Computed values

Q: What does HSE06 (relaxed in HSE06) give for a substitutional nitrogen impurity (N_O) in amorphous InGaZnO$_{4}$ (remark: a learned potential made the glass; not checked against measurements, and a related check on crystals missed)?
A: The standard deviation over sites of the transition level (+1/-1) is 0.23 eV, the standard deviation over sites of the transition level (+1/0) is 0.38 eV, the standard deviation over sites of the transition level (0/-1) is 0.31 eV, the standard deviation over sites of the transition level above valence band (+1/-1) is 0.24 eV, the standard deviation over sites of the transition level above valence band (+1/0) is 0.40 eV and the standard deviation over sites of the transition level above valence band (0/-1) is 0.33 eV.

Task: estimate the HISS result for an O vacancy holding one H in amorphous In-Ga oxide (In:Ga = 1:2) (remark: a learned potential made the glass; not checked against measurements; some of its traps are shallow in r2SCAN, and may ionise in a larger cell).
Answer: standard deviation over sites of the transition level (+1/-1) 0.32 eV and standard deviation over sites of the transition level (+1/-1, after any downhill hop at each charge) 0.31 eV

Q: What does DD-PBE0 give for the Cl_O defect in a-In-Zn-O (In/Zn = 1/3) (remark: a learned potential made the glass; not checked against measurements; some sites trap no further electrons; some of its traps are shallow in r2SCAN, and may ionise in a larger cell)?
A: The standard deviation over sites of the transition level (+1/-1) is 0.41 eV.

Task: estimate the HSE06 (relaxed in HSE06) result for a single F-for-O substitution in an amorphous oxide with cation composition In:Ga:Zn = 1:4:1 (remark: a learned potential made the glass; not checked against measurements; some of its traps are shallow in r2SCAN, and may ionise in a larger cell).
Answer: standard deviation over sites of the transition level (+1/-1) 0.22 eV

Task: estimate the HISS result for a-In-Zn-O (In:Zn = 2:1) containing an O_i defect (remark: a learned potential made the glass; not checked against measurements, and a related check on crystals missed).
Answer: standard deviation over sites of the transition level (0/-2) 0.18 eV and standard deviation over sites of the transition level above valence band (0/-2) 0.18 eV

Task: estimate the HSE06 result for an O vacancy holding two H in amorphous In-Ga oxide (In:Ga = 1:5) (remark: a learned potential made the glass; not checked against measurements; the RPA puts such levels lower in energy).
Answer: standard deviation over sites of the transition level (+2/0) 0.25 eV and standard deviation over sites of the transition level (+2/0, after any downhill hop at each charge) 0.27 eV

Q: What does DD-PBE0 give for an O vacancy holding one H in amorphous Ga-Zn oxide (Ga:Zn = 1:2) (remark: a learned potential made the glass; not checked against measurements; some of its traps are shallow in r2SCAN, and may ionise in a larger cell)?
A: The standard deviation over sites of the transition level (+1/-1) is 0.22 eV and the standard deviation over sites of the transition level (+1/-1, after any downhill hop at each charge) is 0.29 eV.

Q: What does r²SCAN give for a single N-for-O substitution in an amorphous oxide with cation composition In:Ga:Zn = 4:1:1 (remark: a learned potential made the glass; not checked against measurements, and a related check on crystals missed; a single hole may be bound too weakly)?
A: The standard deviation over sites of the transition level (+1/0) is 0.37 eV, the standard deviation over sites of the transition level (0/-1) is 0.33 eV, the standard deviation over sites of the transition level above valence band (+1/0) is 0.40 eV and the standard deviation over sites of the transition level above valence band (0/-1) is 0.29 eV.

Q: What does HSE06 give for V_OH defect (one H inside an O vacancy) in a-In-Ga-Zn-O with In:Ga:Zn = 2:1:1 (remark: a learned potential made the glass; not checked against measurements; the RPA puts such levels lower in energy; some of its traps are shallow in r2SCAN, and may ionise in a larger cell)?
A: The standard deviation over sites of the transition level (+1/-1) is 0.28 eV and the standard deviation over sites of the transition level (+1/-1, after any downhill hop at each charge) is 0.23 eV.

Task: estimate the DD-PBE0 result for a single N-for-O substitution in an amorphous oxide with cation composition In:Ga:Zn = 3:1:2 (remark: a learned potential made the glass; not checked against measurements, and a related check on crystals missed; a single hole may be bound too weakly).
Answer: standard deviation over sites of the transition level (+1/0) 0.51 eV, standard deviation over sites of the transition level (0/-1) 0.53 eV, standard deviation over sites of the transition level above valence band (+1/0) 0.50 eV and standard deviation over sites of the transition level above valence band (0/-1) 0.57 eV

Q: What does r²SCAN give for V_O defect in amorphous In-Zn oxide, In/Zn = 1/5 (remark: a learned potential made the glass; not checked against measurements; the RPA puts such levels lower in energy; some of its traps are shallow in r2SCAN, and may ionise in a larger cell)?
A: The standard deviation over sites of the transition level (+2/0) is 0.32 eV, the standard deviation over sites of the transition level (+2/0, after any downhill hop at each charge) is 0.29 eV and the standard deviation over sites of the transition level (+2/0, with both charges kept at one site) is 0.27 eV.

Task: estimate the HISS result for H interstitial in 3:2:1 (In:Ga:Zn) amorphous In-Ga-Zn oxide (remark: a learned potential made the glass; not checked against measurements; some of its traps are shallow in r2SCAN, and may ionise in a larger cell).
Answer: standard deviation over sites of the transition level (+1/-1) 0.20 eV and standard deviation over sites of the transition level (+1/-1, after any downhill hop at each charge) 0.19 eV

Task: estimate the DD-PBE0 result for interstitial O in amorphous In-Ga-Zn oxide (In:Ga:Zn = 1:1:4) (remark: a learned potential made the glass; not checked against measurements, and a related check on crystals missed).
Answer: standard deviation over sites of the transition level (0/-2) 0.27 eV and standard deviation over sites of the transition level above valence band (0/-2) 0.26 eV

Task: estimate the HISS result for a single N-for-O substitution in an amorphous oxide with cation composition In:Ga:Zn = 10:1:1 (remark: a learned potential made the glass; not checked against measurements, and a related check on crystals missed; a single hole may be bound too weakly).
Answer: standard deviation over sites of the transition level (+1/0) 0.33 eV, standard deviation over sites of the transition level (0/-1) 0.51 eV, standard deviation over sites of the transition level above valence band (+1/0) 0.31 eV and standard deviation over sites of the transition level above valence band (0/-1) 0.52 eV

Q: What does r²SCAN give for V_OH defect (one H inside an O vacancy) in a-In-Ga-Zn-O with In:Ga:Zn = 2:1:3 (remark: a learned potential made the glass; not checked against measurements; the RPA puts such levels lower in energy; leaves out sites that trap nothing; some of its traps are shallow in r2SCAN, and may ionise in a larger cell)?
A: The standard deviation over sites of the transition level (+1/-1) is 0.28 eV and the standard deviation over sites of the transition level (+1/-1, after any downhill hop at each charge) is 0.32 eV.

Task: estimate the HISS result for H interstitial in 1:3:6 (In:Ga:Zn) amorphous In-Ga-Zn oxide (remark: a learned potential made the glass; not checked against measurements; some of its traps are shallow in r2SCAN, and may ionise in a larger cell).
Answer: standard deviation over sites of the transition level (+1/-1) 0.24 eV and standard deviation over sites of the transition level (+1/-1, after any downhill hop at each charge) 0.24 eV

Q: What does HSE06 give for a single Cl-for-O substitution in an amorphous oxide with cation composition In:Ga:Zn = 2:1:2 (remark: a learned potential made the glass; not checked against measurements; some of its traps are shallow in r2SCAN, and may ionise in a larger cell)?
A: The standard deviation over sites of the transition level (+1/-1) is 0.52 eV.

Q: What does HSE06 give for a single N-for-O substitution in an amorphous oxide with cation composition In:Ga:Zn = 5:1:6 (remark: a learned potential made the glass; not checked against measurements, and a related check on crystals missed; a single hole may be bound too weakly)?
A: The standard deviation over sites of the transition level (+1/0) is 0.44 eV, the standard deviation over sites of the transition level (0/-1) is 0.36 eV, the standard deviation over sites of the transition level above valence band (+1/0) is 0.43 eV and the standard deviation over sites of the transition level above valence band (0/-1) is 0.38 eV.

Q: What does HSE06 give for H interstitial in 5:1:3 (In:Ga:Zn) amorphous In-Ga-Zn oxide (remark: a learned potential made the glass; not checked against measurements; the RPA puts such levels lower in energy; some of its traps are shallow in r2SCAN, and may ionise in a larger cell)?
A: The standard deviation over sites of the transition level (+1/-1) is 0.19 eV and the standard deviation over sites of the transition level (+1/-1, after any downhill hop at each charge) is 0.21 eV.